First-principles data

Li-Mg-Y-Ag compound LiMgYAg [Pmm2], (4+4) SL
functional: DFT-PBEsol
V/N: 21 Å³/atom

ordered Hf0.5Zr0.5B2 [P6/mmm], (2+2) SL
functional: DFT-PBEsol
V/N: 10 Å³/atom